[LDA] CaMgLa2 (P4/mmm), (110) surface, 14.1 Å film: N(E) within ~0.2 eV of EF = 1.218 states/eV per atom